With DFT-PBEsol, we obtain for the W-Mo-Co compound W2Mo2Co (space group No. 8) a bulk modulus K of 276 GPa.